{"formula": "amorphous InGaZnO4 with 6.9 OH per nm²", "case": "N atom (bonded to H and 2 C, and to Ga of the surface; donating an H bond to O) of intact adsorbed HNMe2, coverage 0.86 per nm²", "xc": "r²SCAN ΔSCF on r²SCAN+rVV10 geometries", "remark": "not checked against measurements; one small patch, and a learned potential made the glass; the surface is metastable, as it has a lower form", "core-level N 1s binding-energy shift (relative to N bonded to H and 2 C in gaseous HNMe2) [eV]": 0.17, "initial-state part of the N 1s shift (relative to N bonded to H and 2 C in gaseous HNMe2) [eV]": 1.93, "final-state (screening) part of the N 1s shift (relative to N bonded to H and 2 C in gaseous HNMe2) [eV]": -1.76}
{"formula": "SiO2 (amorphous, 4.1 surface OH per nm²)", "case": "surface O atom (bonded to Si, and to Hf of the adsorbate; 0.4 Å below the adsorbate-free surface's top heavy atom) beside the adsorbed product of the step O-H* + O-Hf(NEtMe)3* → (O)2Hf(NEtMe)2* + HNEtMe (earlier: Hf(NEtMe)4 binds at O-H and loses NEtMe as HNEtMe), adsorbed at a surface density of 0.69 × 10¹⁴ per cm²", "xc": "r²SCAN ΔSCF on r²SCAN+rVV10 geometries", "remark": "its lab check passed, but had no case like this; one small patch, and a learned potential made the glass; the surface is metastable, as it has a lower form; the product may have lower forms", "O 1s BE (vs. E_vac of the adsorbate-free surface, one-point calibration to experiment) [eV]": 536.80, "O 1s relative binding energy (substrate line set to zero) [eV]": -1.41, "initial-state component of the O 1s binding energy shift with respect to the substrate line [eV]": -0.84, "final-state (screening) contribution to the O 1s binding energy shift from the substrate line [eV]": -0.57}
{"formula": "slab model of the orthorhombic Pca21 HfO2 (110) surface (free-standing, 8 cation layers)", "case": "polar c axis, 3 O replaced with F (2 F per O) on each face of a 36 Å² surface cell", "xc": "r²SCAN+rVV10", "remark": "not checked against measurements", "energy of the uncleaved crystal above the bulk monoclinic phase (space group P21/c) [meV per cation]": 44.8}
{"formula": "C solute at the (11-21)[1-100] symmetrical tilt grain boundary in hcp Ru", "case": "one solute per 0.84 nm² of boundary area", "xc": "r2SCAN", "remark": "only its sign was checked against measurements; the host has moments that may be an artifact", "effect of solute on work of separation, per solute atom, Rice-Wang (positive = cohesion-enhancing, negative = embrittling), ground-state solute site on either fracture surface [eV]": -1.38, "change in work of separation per unit area (solute at its most stable site on either fracture surface) [J/m^2]": -0.26}
{"formula": "Si", "sg": "No. 227", "case": "potassium interstitial at the Lomer edge dislocation, Burgers vector 1/2⟨110⟩, line along ⟨110⟩, glide plane (001), core structure: 5/7 ring, one defect per 15.4 Å of line", "xc": "r2SCAN", "remark": "the crystal between the cell's cores is strongly sheared", "K nearest-neighbour distance at the dislocation core (q = +1) [Å]": 2.88, "Löwdin charge on K at the dislocation core in charge state +1 [e]": 0.82, "distance of the lowest-energy site from the dislocation core centre, charge state +1 [Å]": 0.4, "excess Voronoi volume of its most stable site in the clean dislocation core, for charge state +1 [%]": 8.1}